Computed values

Al(CH$_{3}$)Cl* → AlCl* + CH$_{3}$* on aluminum-terminated D0₂₃-phase ZrAl$_{3}$(110) was studied in harmonic transition-state theory on RPBE//rev-vdW-DF2, where its log10 of the forward rate constant in s⁻¹ at 200 °C equals 7.9, its log10 of the forward rate constant in s⁻¹ at 300 °C equals 8.7, its log10 of the forward rate constant in s⁻¹ at 400 °C equals 9.2 and its log10 of the reverse rate coefficient in s⁻¹ per surface site at 300 °C, for unit coverages of the reacting species equals 11.0.

the decomposition of surface-bound HCOO to surface-bound CO$_{2}$ and hydrogen adatom on Ir(100) was studied in harmonic transition-state theory on r2SCAN+rVV10//rev-vdW-DF2 (remark: the same calculation in rev-vdW-DF2 missed its lab check on barriers), where its log10 of the forward rate constant in s⁻¹ at 200 °C equals 5.8, its log10 of the forward rate constant in s⁻¹ at 300 °C equals 7.0, its log10 of the forward rate constant in s⁻¹ at 400 °C equals 7.8 and its log10 of the reverse rate coefficient in s⁻¹ per surface site at 300 °C, for unit coverages of the reacting species equals 5.2.

the decomposition of surface-bound SiHF$_{2}$ to surface-bound SiF$_{2}$ and hydrogen adatom on Pt(111) was studied in harmonic transition-state theory on RPBE//rev-vdW-DF2 (remark: the saddle is mainly another motion than the bond's breaking), where its log10 of the forward rate constant in s⁻¹ at 200 °C equals 11.5, its log10 of the forward rate constant in s⁻¹ at 300 °C equals 11.7, its log10 of the forward rate constant in s⁻¹ at 400 °C equals 11.7 and its log10 of the reverse rate coefficient in s⁻¹ per surface site at 300 °C, for unit coverages of the reacting species equals 3.4.

Within harmonic transition-state theory on rev-vdW-DF2, the reaction cyclo[CCH(O)CH2CH2CCHCHCH]* → CHCHCCH(O)CH2CH2CCH* on Rh(100) (remark: this method missed its lab check on barriers) is found to have a log10 of the forward rate constant in s⁻¹ at 200 °C of 5.3, a log10 of the forward rate constant in s⁻¹ at 300 °C of 6.8, a log10 of the forward rate constant in s⁻¹ at 400 °C of 7.8 and a log₁₀ of the backward rate constant k$_{b}$ (s⁻¹) at 300 °C of 1.7.

dissociation of adsorbed SiH$_{3}$N(CH$_{3}$)$_{2}$ into SiH$_{2}$N(CH$_{3}$)$_{2}$* and H* on Si-terminated NiSi$_{2}$(111) bearing 5.2 CH$_{2}$CHCH$_{2}$ per nm² (1.15 nm² cell) was studied in harmonic transition-state theory on r2SCAN+rVV10//rev-vdW-DF2 (remark: the same calculation in rev-vdW-DF2 missed its lab check on clean surfaces' barriers; the surface itself rearranges; the layer has a lower arrangement that the search missed; the search may have missed a lower arrangement of the layer; the barrier may be too low, as DFT didn't follow the whole path; may be too fast, as any rise to the separated fragments isn't counted), where its log10 of the forward rate constant in s⁻¹ at 200 °C equals -9.6, its log10 of the forward rate constant in s⁻¹ at 300 °C equals -5.9 and its log10 of the forward rate constant in s⁻¹ at 400 °C equals -3.2.

the reaction Al(iPr-amd)Cl2* → AlCl2* + iPr-amd* on Al/Cu-terminated θ-CuAl2(101) (iPr-amd: N,N'-diisopropylacetamidinate) was studied in harmonic transition-state theory on r2SCAN+rVV10//rev-vdW-DF2 (remark: the same calculation in rev-vdW-DF2 missed its lab check on barriers), where its log10 of the forward rate constant in s⁻¹ at 200 °C equals 1.5, its log10 of the forward rate constant in s⁻¹ at 300 °C equals 3.5, its log10 of the forward rate constant in s⁻¹ at 400 °C equals 4.8, its log10 of the reverse rate coefficient in s⁻¹ per surface site at 300 °C, for unit coverages of the reacting species equals 4.2 and its log10 of the reaction probability per incident gas molecule at 300 °C equals -4.8.

Within harmonic transition-state theory on RPBE//rev-vdW-DF2, the reaction Mo((CH3)3CN)2(N(CH3)2)2* → Mo(CH3C(CH2)(CH3)N)((CH3)3CN)(N(CH3)2)2* + H* on Si-terminated Mo3Si(110) (remark: the reactant is unbound in this method, so this means little) is found to have a log10 of the forward rate constant in s⁻¹ at 200 °C of -0.7, a log10 of the forward rate constant in s⁻¹ at 300 °C of 1.8 and a log10 of the forward rate constant in s⁻¹ at 400 °C of 3.5.

the reaction Ti(N(CH3)2)3(Cp)* + H* → Ti(N(CH3)2)3* + CpH* on Si/Ti-terminated C54-TiSi2(131) (axes a < b < c) was studied in harmonic transition-state theory on RPBE//rev-vdW-DF2 (remark: an adsorbate's ring lies on the surface, and has nearly left its metal; only an estimate, as no saddle converged), where its log10 of the site-normalized forward rate constant in s⁻¹ at unit coverages, 200 °C equals 8.0, its log10 of the site-normalized forward rate constant in s⁻¹ at unit coverages, 300 °C equals 8.7 and its log10 of the site-normalized forward rate constant in s⁻¹ at unit coverages, 400 °C equals 9.2.

Within harmonic transition-state theory on rev-vdW-DF2, the surface reaction Ta(CH$_{3}$)$_{3}$Cl$_{2}$(ads) + H(ads) → Ta(CH$_{3}$)$_{3}$Cl(ads) + HCl(ads) on N-terminated ε-TaN(10$\bar{1}$1) (remark: this method missed its lab check on barriers; a much lower path may exist; only an estimate, as no saddle converged; a reactant or product has no intact minimum) is found to have a log10 of the site-normalized forward rate constant in s⁻¹ at unit coverages, 200 °C of -14.3, a log10 of the site-normalized forward rate constant in s⁻¹ at unit coverages, 300 °C of -9.3 and a log10 of the site-normalized forward rate constant in s⁻¹ at unit coverages, 400 °C of -5.8.

Within harmonic transition-state theory on optB88-vdW//rev-vdW-DF2, Hf(NH$_{2}$)F(ads) → Hf(NH)F(ads) + H(ads) on HfN(100) with mixed Hf/N termination (remark: the same calculation in rev-vdW-DF2 missed its lab check on barriers; the barrier may be too low, as DFT didn't follow the whole path) is found to have a log10 of the forward rate constant in s⁻¹ at 200 °C of 4.9, a log10 of the forward rate constant in s⁻¹ at 300 °C of 6.3, a log10 of the forward rate constant in s⁻¹ at 400 °C of 7.3 and a log10 of the reverse rate coefficient in s⁻¹ per surface site at 300 °C, for unit coverages of the reacting species of 1.1.

the dissociation of adsorbed RuHF4 into adsorbed RuF4 and H on the Al/Ru-terminated RuAl(110) surface was studied in harmonic transition-state theory on RPBE//rev-vdW-DF2, where its log10 of the forward rate constant in s⁻¹ at 200 °C equals 12.4, its log10 of the forward rate constant in s⁻¹ at 300 °C equals 12.7, its log10 of the forward rate constant in s⁻¹ at 400 °C equals 12.8 and its log10 of the reverse rate coefficient in s⁻¹ per surface site at 300 °C, for unit coverages of the reacting species equals 7.6.

Within harmonic transition-state theory on optB88-vdW//rev-vdW-DF2, dissociation of adsorbed SiH$_{3}$CH$_{3}$ into SiH$_{2}$CH$_{3}$* and H* on Si-terminated NbSi$_{2}$(10$\bar{1}$2) bearing 7.8 CH$_{3}$ per nm² (1.53 nm² cell) (remark: the same calculation in rev-vdW-DF2 missed its lab check on clean surfaces' barriers; the surface itself rearranges; the barrier may be far too high, as the path may not begin at the reactant's lowest pose; the layer rearranges into a higher form than its reference, and a lower one may exist; may include a further rebuilding of the surface) is found to have a log10 of the forward rate constant in s⁻¹ at 200 °C of 4.2, a log10 of the forward rate constant in s⁻¹ at 300 °C of 5.2 and a log10 of the forward rate constant in s⁻¹ at 400 °C of 5.9.

Within harmonic transition-state theory on r2SCAN+rVV10//rev-vdW-DF2, the reaction Ru(EtCp)(dmpd)* → Ru(dmpd)* + (EtCp)* on Ru(10-15) precovered with 11.8 H per nm² (1.69 nm² cell, dmpd: 2,4-dimethylpentadienyl) (remark: the same calculation in rev-vdW-DF2 missed its lab check on clean surfaces' barriers; the barrier may be far too high, as the path may not begin at the reactant's lowest pose; DFT didn't follow the whole path; may be too fast, as any rise to the separated fragments isn't counted) is found to have a log10 of the forward rate constant in s⁻¹ at 200 °C of -4.9, a log10 of the forward rate constant in s⁻¹ at 300 °C of -1.7, a log10 of the forward rate constant in s⁻¹ at 400 °C of 0.5 and a log10 of the reactive sticking coefficient at 300 °C, neglecting site blocking by the layer of 0.0.

Within harmonic transition-state theory on optB88-vdW//rev-vdW-DF2, the reaction SiH3N(CH3)2* → SiH2N(CH3)2* + H* on Si-terminated tetragonal MoSi2(112) precovered with 3.6 (Cp) per nm² (1.65 nm² cell) (remark: the same calculation in rev-vdW-DF2 missed its lab check on clean surfaces' barriers; the layer rearranges into a higher form than its reference, and a lower one may exist; the search may have missed a lower arrangement of the layer; may be too fast, as any rise to the separated fragments isn't counted) is found to have a log10 of the forward rate constant in s⁻¹ at 200 °C of -2.7, a log10 of the forward rate constant in s⁻¹ at 300 °C of -0.5, a log10 of the forward rate constant in s⁻¹ at 400 °C of 1.0 and a log10 of the reactive sticking coefficient at 300 °C, neglecting site blocking by the layer of -12.6.

Within harmonic transition-state theory on r2SCAN+rVV10//rev-vdW-DF2, the elementary step Ni(CH$_{3}$N(CH$_{2}$)CH$_{2}$CH$_{2}$N(CH$_{3}$)CH$_{3}$)Cl$_{2}$* → NiCl$_{2}$* + CH$_{3}$N(CH$_{2}$)CH$_{2}$CH$_{2}$N(CH$_{3}$)CH$_{3}$* over Al–Ni-terminated NiAl(110) (remark: the same calculation in rev-vdW-DF2 missed its lab check on barriers) is found to have a log10 of the forward rate constant in s⁻¹ at 200 °C of 5.8, a log10 of the forward rate constant in s⁻¹ at 300 °C of 7.1, a log10 of the forward rate constant in s⁻¹ at 400 °C of 8.0 and a log10 of the reverse rate coefficient in s⁻¹ per surface site at 300 °C, for unit coverages of the reacting species of 8.0.

the reaction NH3* → NH2* + H* on Mo(321) precovered with 3.0 (CH3)3CN per nm² (1.67 nm² cell) was studied in harmonic transition-state theory on RPBE//rev-vdW-DF2 (remark: the layer rearranges into a lower form than its reference; the layer has a lower arrangement that the search missed; counts from the reactant's rearranged layer; the top may be too high, as its layer is in a higher form than the reactant's; the search may have missed a lower arrangement of the layer), where its log10 of the forward rate constant in s⁻¹ at 200 °C equals 1.8, its log10 of the forward rate constant in s⁻¹ at 300 °C equals 3.7 and its log10 of the forward rate constant in s⁻¹ at 400 °C equals 5.1.

the reaction Ti(CH3CH(CH2)CH3)CpCl2* → TiCpCl2* + CH3CH(CH2)CH3* on Al-terminated Al3Ti(110) was studied in harmonic transition-state theory on RPBE//rev-vdW-DF2 (remark: an adsorbate's ring lies on the surface, and has nearly left its metal; the saddle is mainly another motion than the bond's breaking), where its log10 of the forward rate constant in s⁻¹ at 200 °C equals 7.1, its log10 of the forward rate constant in s⁻¹ at 300 °C equals 8.2 and its log10 of the forward rate constant in s⁻¹ at 400 °C equals 9.0.

HI* → H* + I* on Si-terminated tetragonal WSi$_{2}$(112) with 14.5 preadsorbed F atoms per nm² (1.24 nm² cell) was studied in harmonic transition-state theory on rev-vdW-DF2 (remark: this method missed its lab check on clean surfaces' barriers; the surface itself rearranges; the layer rearranges into a lower form than its reference; the layer has a lower arrangement that the search missed; counts from the reactant's rearranged layer; the top may be too high, as its layer is in a higher form than the reactant's; may include a further rebuilding of the surface), where its log10 of the forward rate constant in s⁻¹ at 200 °C equals 5.6, its log10 of the forward rate constant in s⁻¹ at 300 °C equals 6.7 and its log10 of the forward rate constant in s⁻¹ at 400 °C equals 7.4.

Within harmonic transition-state theory on r2SCAN+rVV10//rev-vdW-DF2, NH$_{3}$(a) + F(a) → NH$_{2}$(a) + HF(a) on Ni$_{2}$Al$_{3}$(10$\bar{1}$1) (Al-terminated) (remark: the same calculation in rev-vdW-DF2 missed its lab check on barriers; a lower minimum lies just before the saddle) is found to have a log10 of the site-normalized forward rate constant in s⁻¹ at unit coverages, 200 °C of -3.9, a log10 of the site-normalized forward rate constant in s⁻¹ at unit coverages, 300 °C of -1.1 and a log10 of the site-normalized forward rate constant in s⁻¹ at unit coverages, 400 °C of 0.9.

the elementary step Al(CH$_{3}$CH(CH$_{2}$)CH$_{3}$)(Cp)* → Al(CH$_{3}$CH(CH$_{2}$)CH$_{3}$)* + (Cp)* on the mixed Al/Rh termination of RhAl(110) was studied in harmonic transition-state theory on RPBE//rev-vdW-DF2 (remark: an adsorbate's ring lies on the surface, and has nearly left its metal), where its log10 of the forward rate constant in s⁻¹ at 200 °C equals 11.7, its log10 of the forward rate constant in s⁻¹ at 300 °C equals 12.0 and its log10 of the forward rate constant in s⁻¹ at 400 °C equals 12.3.

Within harmonic transition-state theory on RPBE//rev-vdW-DF2, the decomposition of surface-bound CHCHCHCHC to surface-bound CHCHCH and CHC on silicon-terminated Mo$_{5}$Si$_{3}$(110) is found to have a log10 of the forward rate constant in s⁻¹ at 200 °C of 0.9, a log10 of the forward rate constant in s⁻¹ at 300 °C of 3.2, a log10 of the forward rate constant in s⁻¹ at 400 °C of 4.8 and a log10 of the reverse rate coefficient in s⁻¹ per surface site at 300 °C, for unit coverages of the reacting species of 5.9.

Within harmonic transition-state theory on optB88-vdW//rev-vdW-DF2, the fragmentation of surface-bound SiIN(C(CH$_{3}$)(NCH(CH$_{3}$)$_{2}$))(CH(CH$_{3}$)$_{2}$) into the adsorbates N,N'-diisopropylacetamidinate and SiI on the cobalt/silicon-terminated (110) face of CoSi$_{2}$ (iPr-amd: N,N'-diisopropylacetamidinate) (remark: the same calculation in rev-vdW-DF2 missed its lab check on barriers; no saddle, as the path falls straight to the products) is found to have a log10 of the forward rate constant in s⁻¹ at 200 °C of 8.4, a log10 of the forward rate constant in s⁻¹ at 300 °C of 9.0, a log10 of the forward rate constant in s⁻¹ at 400 °C of 9.4 and a log10 of the reverse rate coefficient in s⁻¹ per surface site at 300 °C, for unit coverages of the reacting species of 3.8.

Within harmonic transition-state theory on RPBE//rev-vdW-DF2, the reaction Si2Cl6* → 2 SiCl3* on Si-terminated TaSi2(10-12) precovered with 7.9 Cl per nm² (1.53 nm² cell) (remark: the surface itself rearranges; the layer rearranges into a lower form than its reference; an adsorbed state may be short-lived; the barrier may be too high, as the path starts above the reactants' lowest state; counts from the reactant's rearranged layer; the top may be too high, as its layer is in a higher form than the reactant's; may include a further rebuilding of the surface; DFT didn't follow the whole path; may be too fast, as any rise to the separated fragments isn't counted; the reactant is unbound in this method, so this means little) is found to have a log10 of the forward rate constant in s⁻¹ at 200 °C of -37.1, a log10 of the forward rate constant in s⁻¹ at 300 °C of -28.6 and a log10 of the forward rate constant in s⁻¹ at 400 °C of -22.7.

the decomposition of Ni(CH$_{2}$CHCH$_{2}$)$_{2}$* to Ni(CH$_{2}$CHCH$_{2}$)(CH$_{2}$CHCH)* + H* over Ni/Si-terminated NiSi(111) in the presence of coadsorbed N(CH$_{3}$)$_{2}$ (2.6 nm⁻²) (1.16 nm² cell) was studied in harmonic transition-state theory on RPBE//rev-vdW-DF2 (remark: the layer rearranges into a higher form than its reference, and a lower one may exist; may be too fast, as any rise to the separated fragments isn't counted; the reactant is unbound in this method, so this means little), where its log10 of the forward rate constant in s⁻¹ at 200 °C equals 4.4, its log10 of the forward rate constant in s⁻¹ at 300 °C equals 5.7 and its log10 of the forward rate constant in s⁻¹ at 400 °C equals 6.7.